DFT results

| Formula | Symmetry | Method | Result |
|---|---|---|---|
| RhCaN | #123 | SevenNet-l3i5 (machine-learned potential) | volume 16.3 Å³ per atom |
| HfSe2I2 | C2/m | HSE06+D3(BJ) | formation energy -1.16 eV per atom |